DFT results

| Formula | Space group | Case | expt. | Functional | Remark | Result |
|---|---|---|---|---|---|---|
| (1 1 0)-oriented Cl6 Fr2 In1 Sc1 surface | Fm-3m, #225 | 7.7 Å thick | - | HSEsol | - | calculated smallest direct gap 4.620 eV |
| CaAl2Si2-type BaMg2As2 | P-3m1, #164 | - | - | r2SCAN+rVV10 | - | calculated smallest direct gap 2.033 eV |
| (1 0 0)-oriented Bi1 Ca1 Li1 surface | Pnma, #62 | 11.5 Å thick | - | HSE06 | - | calculated smallest direct gap 0.898 eV |
| TiCl2 (titanium dichloride) | C2/m, #12 | - | - | EV93 | - | calculated smallest direct gap 0.345 eV |
| (1 1 0)-oriented Hg1 K1 Te1 Tl1 surface | F-43m, #216 | 5.7 Å thick | - | HSE06 | doubtful: the cells may differ in a second way, such as a distortion that only some of them made, so their differences needn't come from the stated change | calculated smallest direct gap 1.850 eV |
| Cu2 Mg1 Se2 | R-3m, #166 | - | - | rev-vdW-DF2 | doubtful: the gap is so narrow that the bands may be crossed or inverted | calculated smallest direct gap 0.079 eV |
| (11-20)-oriented F6 Pd1 Zn1 surface | R-3, #148 | 12.5 Å thick | - | HSE06 | - | calculated smallest direct gap 2.825 eV |
| C2 Si1 Ti1 | P-4m2, #115 | - | - | HSE12s | - | calculated smallest direct gap 1.032 eV |
| (0 1 0)-oriented Ga1 In4 P1 Sb4 surface | Cm, #8 | 6.7 Å thick | - | HSE06 | - | calculated smallest direct gap 1.127 eV |
| ThNI (thorium nitride iodide) | P4/nmm, #129 | atomically thin sheet, 2-layer | - | HSE06+D3(BJ) | - | calculated smallest direct gap 3.825 eV |
| Sr2Nb2O7 (strontium pyroniobate) | C2/m, #12 | (1 1 0) facet, 11.2 Å thick | bulk Sr2Nb2O7 (layered perovskite, Cmc21): band gap 3.9 eV | HSE06 | - | calculated smallest direct gap 5.696 eV |
| (0 1 0)-oriented Ca5 S6 Sr1 surface | C2/m, #12 | 12.1 Å thick | - | HSE06 | - | calculated smallest direct gap 3.199 eV |
| Ag1 S2 Y1 | - | (001)-cut slab, ~12 Å thick, indexed on the ordered crystal's axes | - | HISS | - | calculated smallest direct gap 3.203 eV |
| Bi1 La1 O2 Se1 | P2_1/m, #11 | - | - | HSE12s | - | calculated smallest direct gap 3.421 eV; hole mass (harmonic mean over directions) 0.909 m_e |
| Ba1 Ca1 Pb1 | P4/nmm, #129 | - | - | N12-SX | - | calculated smallest direct gap 0.499 eV |
| (1 1 0)-oriented B1 K3 P2 surface | C2/c, #15 | 18.5 Å thick | - | HISS | - | calculated smallest direct gap 2.325 eV |
| Cd1 Cu2 S2 Si1 Te2 | Fmm2, #42 | - | - | HSE06 | - | calculated smallest direct gap 1.297 eV |
| BaAgSF | P4/nmm | (100) surface, 12.6 Å film | - | PBEsol | - | calculated smallest direct gap 1.422 eV |
| YWN3 | C2/c | (001) surface, 11.6 Å film | - | HSE06 | - | calculated smallest direct gap 2.655 eV |
| (1 0 0)-oriented Ca1 Cs2 I4 surface | I4/mmm, #139 | 12.1 Å thick | - | HSE06 | - | calculated smallest direct gap 4.812 eV |
| Hf1 S4 Ti1 | C2/m, #12 | atomically thin sheet, 2-layer | - | HISS | - | calculated smallest direct gap 1.600 eV |
| Li1 Lu1 Te2 | P-3m1, #164 | - | - | TASK | - | calculated smallest direct gap 3.067 eV |
| (1 0 0)-oriented Ga2 S1 Te2 surface | Imm2, #44 | 10.3 Å thick | - | PBEsol | - | calculated smallest direct gap 1.399 eV |
| Hf2SnS5Se | Cm | sheet, 1 layer | - | rVV10 | - | calculated smallest direct gap 1.148 eV |